Simulation summary

formula  system  method  remark  result
gas-phase reaction SiCpCl3 → SiCpCl2 + Cl  -  a collision-limit estimate on ωB97M-V//PBE0-D3(BJ)  not checked against measurements  upper-limit estimate of log10(k$_{∞}$ / s⁻¹) at T = 200 °C -34.7; upper-limit estimate of log10(k$_{∞}$ / s⁻¹) at T = 300 °C -25.6; upper-limit estimate of log10(k$_{∞}$ / s⁻¹) at T = 400 °C -19.3
α-quartz SiO$_{2}$(0001) with 9.7 geminal OH groups per nm²  etch step (*O)2Si(OH)2 + HF(g) → (*O)2SiF(OH) + H2O(g) (HF replacing OH, with a neighbouring group of the surface as the proton's relay), A = 1.44 nm² per surface cell  RPBE//r2SCAN+rVV10  not checked against measurements  ΔE$_{ads}$ before reaction (negative if bound) -0.29 eV; ΔE$_{r}$ from isolated reactants to desorbed products -0.20 eV; reaction energy from the separated reactants to the adsorbed products, before desorption -0.15 eV; desorption energy (E$_{des}$) of the gas-phase product -0.05 eV
hexagonal GaN  vacancy-Mg pair ($\mathrm{V_{Ga}}$–$\mathrm{Mg_{Ga}}$), charge -1, spin 3/2, about C1 symmetry, nucleus: Ga with 4 N at 1.93 to 1.95 Å, 5.15 Å from the atom with the most spin  HSE06  the isotropic part lacks core polarization  Fermi contact term for ⁶⁹Ga -33.0 MHz; Ga-69 dipolar hyperfine constant A$_{dip}$ (A∥ = A$_{iso}$ + 2A_dip) 1.04 MHz
the gas-phase oxidative addition Co(CO)3 + N2H4 → Co(NH2)2(CO)3  -  PBE0-D3(BJ)//ωB97X-D3(BJ)  the same calculation in ωB97M-V missed its lab check on transition metals' reaction enthalpies  heat of reaction ΔH at 298 K -51.3 kJ mol⁻¹
the reaction Mo((CH3)3CN)2(N(CH3)2)2* → Mo((CH3)3CN)2(N(CH3)2)* + N(CH3)2* on Mo(110) precovered with 1.1 (CH3)3CN per nm²  1.75 nm² cell  RPBE//rev-vdW-DF2  an adsorbed state may be short-lived; the barrier may be far too high, as the top wasn't joined to the reactant; no saddle, as the path falls straight to the products; the reactant is unbound in this method, so this means little  energy of the highest point on the proposed path relative to the adsorbed reactant 0.18 eV
gaseous SeO2Br2  name: dibromodioxoselenium  ωB97M-V//ωB97X-D3(BJ)  -  O 2p weight in the hole orbital created by vertical ionization 86 %; Br 4p weight in the hole orbital created by vertical ionization 13 %; r.m.s. radius of the orbital that loses an electron on vertical ionisation 1.8 Å
Al(CH$_{2}$CHCH$_{2}$)(C$_{2}$H$_{5}$)$_{2}$* dissociation into Al(C$_{2}$H$_{5}$)$_{2}$* and CH$_{2}$CHCH$_{2}$* on the Al/Co-terminated CoAl(110) surface  -  rev-vdW-DF2  this method missed its lab check; a bond is so stretched that an adsorbate may be little more than its pieces; the saddle has no imaginary mode on a rigid slab  barrier height from the adsorbed reactant to the transition state 0.16 eV
clean monoclinic HfO$_{2}$($\bar{1}$11) surface  etch step CH3Cl(g) → CH3 (on 1 O) + Cl (on 1 Hf) (CH3Cl breaking its C-Cl bond), A = 1.31 nm² per surface cell  RPBE//r2SCAN+rVV10  not checked against measurements  E$_{a}$ from the adsorbed state 1.41 eV; saddle-point energy relative to the separated reactants 1.51 eV; barrier height for the reverse reaction 2.23 eV; effective activation energy E$_{a}$,eff (largest uphill climb from any state to a later one) 1.51 eV
unsupported 6-cation-layer ZrO$_{2}$ (100) slab cleaved from the monoclinic P21/c phase  2 N substituted for 3 O, 1× per 28 Å² surface cell on each side  HSE06 on r2SCAN+rVV10 geometries  not checked against measurements; the k-mesh can miss a band edge  average bulk-based EA of the two surfaces 1.29 eV
gaseous Rh(C5Me5)(C2H4)  name: (ethylene)(pentamethylcyclopentadienyl)rhodium  ωB97X-D3(BJ)  -  Hirshfeld partial charge on rhodium 0.29 e; Hirshfeld charge on the pentamethylcyclopentadienyl ligand -0.04 e; Hirshfeld fragment charge q(C2H4) -0.26 e
gas-phase reaction HfCp2Cl2 + cyclo[OSiH2OSiH2OSiH2] → Hf(OSiH2OSiH2OSiH2Cl)Cp2Cl  second reactant: a molecular model of a siloxane ring of three Si; surface modeled: silica  transition-state theory with Eckart tunneling on ωB97M-V//ωB97X-D3(BJ)  not checked against measurements  base-10 logarithm of the limiting high-pressure rate constant k$_{∞}$ in cm³ molecule⁻¹ s⁻¹ at 100 °C -29.0; base-10 logarithm of the limiting high-pressure rate constant k$_{∞}$ in cm³ molecule⁻¹ s⁻¹ at 200 °C -26.2; base-10 logarithm of the limiting high-pressure rate constant k$_{∞}$ in cm³ molecule⁻¹ s⁻¹ at 300 °C -24.4; base-10 logarithm of the limiting high-pressure rate constant k$_{∞}$ in cm³ molecule⁻¹ s⁻¹ at 400 °C -23.1
NH$_{2}$/NH-terminated amorphous Si$_{3}$N$_{4}$ (4.3 NH$_{2}$/nm², 4.3 NH/nm²)  reaction Mo(CO)6 → MoC6O6(NH2)* (in which the surface's Si-N bond parts, with what it took from the surface in brackets) at a full inhibitor layer of acetylacetone (enol) (bound by Hacac + NH2* → C5H7O2* + NH3; 3.4 per nm²), less one molecule per cell,, at a gas pressure of 10 Pa, in a 1.16 nm² simulation cell  transition-state theory on optB88-vdW//r2SCAN+rVV10  not checked against measurements; an unconfirmed saddle; its edge-sharing tetrahedra may be unusually reactive; one patch of a glass that a learned potential made; the slab has a lower form; with estimated vibrations  log10 of the rate constant from the adsorbed state in s⁻¹ at 250 °C -3.9